Computed values

We ran PBEsol on HSE06 geometries on the F(O)–V(O) center in monoclinic hafnia in P21/c, monoclinic (charge 0, spin 1/2, on the O site with 4 Hf at a mean 2.20 Å and the O site with 3 Hf at a mean 2.08 Å, about C1 symmetry, nucleus: Hf with 7 O at 2.04 to 2.26 Å, 5.75 Å from the atom with the most spin) (remark: hardly checked against measurements for such a metal; the orbital term is left out, and may be large; the isotropic part lacks core polarization) and found that its isotropic ¹⁷⁷Hf hyperfine coupling a is 20.3 MHz and its axial ¹⁷⁷Hf hyperfine coupling b (A∥ = a + 2b) is -0.54 MHz.